Q: What does r2SCAN+rVV10//rev-vdW-DF2 give for Ru(acac)2(CO)2 adsorbed on Ru(0001) precovered with 15.7 Zn per nm² (1.59 nm² cell, acac: acetylacetonate) (remark: the same calculation in rev-vdW-DF2 missed its lab check on clean surfaces; it binds differently on the clean surface)?
A: The change in adsorption energy relative to the clean surface (positive = weaker binding) is 3.03 eV.

Task: estimate the rev-vdW-DF2 result for N(CH3)2* + SiCl* formation from SiClN(CH3)2* on the (210) plane of HfSi with a terminating Si layer (unit cell edges b < c < a).
Answer: breaking N-Si bond distance at the TS 2.81 angstrom, imaginary frequency of the transition state (magnitude, rigid slab) 80 cm⁻¹, net Bader charge of the adsorbate at the transition state -0.92 e and zero-point vibrational energy correction to the forward reaction barrier -0.07 eV

Q: What does HSE06 hybrid DFT give for a B–Hf defect pair (B_Al–Hf_Al) in wurtzite aluminum nitride (charge 0, spin 1/2, about C1 symmetry, nucleus: Al with 4 N at 1.87 to 1.89 Å, 3.06 Å from the atom with the most spin) (remark: the isotropic part lacks core polarization)?
A: The ²⁷Al principal hyperfine constant Aii (smallest in magnitude) is 34.7 MHz, the intermediate-magnitude principal component of A(²⁷Al) is 35.4 MHz and the ²⁷Al principal hyperfine constant Aii (largest in magnitude) is 36.0 MHz.

Q: What does rev-vdW-DF2 give for the band of the O-H stretch of OH bonded to Ga (one mode per cell) at the reacting site after the step O-H* + O-AlMe2* → (O)2AlMe* + CH4 (earlier: AlMe3 monomer binds at O-H and loses Me as CH4) on amorphous InGaZnO4 with 6.9 OH/nm² (1.2 nm² supercell) (remark: not checked against measurements; one small patch, and a learned potential made the glass; the product may have lower forms)?
A: The per-cell infrared absorption intensity for light polarized normal to the surface is 4.8 km/mol.

Q: What does r2SCAN molecular dynamics give for one impact of a neutral 25 eV Cl atom on bare TiN(100) (incident along the normal, on a line that passes 1.08 Å from N at the top and 1.12 Å from Ti 0.2 Å below the top, slab at 0 K, depths below the host's highest atom, negative above it) (remark: the total energy wasn't well conserved; one trajectory, not a mean)?
A: The ΔE_pot at 224.3 fs is 11.97 eV and the ΔE_pot at 350.3 fs is 6.88 eV.

Task: estimate the HSE06 on r2SCAN geometries result for an In atom (bonded to 6 O; to 5 O without the defect; 3.78 Å from the defect) at an O vacancy (charge +2; the missing O was bonded to 2 In and 1 Zn; nearest metals In at 2.3 Å, Zn at 2.4 Å, In at 2.6 Å, Zn at 2.9 Å and In at 3.1 Å) in amorphous In-Ga-Zn oxide (In:Ga:Zn = 4:1:1) (remark: such values missed their lab check, which had only other elements; a learned potential made the glass).
Answer: QCC C_Q for In-115 -244 MHz

Task: estimate the r2SCAN meta-GGA result for a substitutional Ta impurity at the Al site (Ta_Al) in cubic ordered In0.25Al0.75P in P-43m, no. 215 (alloy with an ordered atomic arrangement) (remark: the spin is unsure).
Answer: no. of unpaired e⁻ (charge +2) 0.0, no. of unpaired e⁻ (charge +1) 1, no. of unpaired e⁻ (charge 0) 2, local magnetic moment on the Ta atom in charge state +1, within its PAW sphere 0.64 μ_B and local magnetic moment on the Ta atom in charge state 0, within its PAW sphere 1.15 μ_B

Q: What does HSE06 hybrid DFT give for O-site vacancy in amorphous quaternary In–Al–Zn–O, In:Al:Zn = 3:1:2 (averaged over 3 sites with 2 In and 1 Zn around the O site) (remark: a learned potential made the glass; probably too shallow; leaves out levels buried in the valence band; some of its traps are shallow in r2SCAN, and may ionise in a larger cell)?
A: The occupied defect Kohn–Sham eigenvalue relative to the CBM, charge 0 is -1.14 eV.